Computed values

r2SCAN run on RuTiHf2N4 in P2/m, monoclinic finished: ⟨d⟩ from the Ru site to its 6 NNs = 2.218 angstrom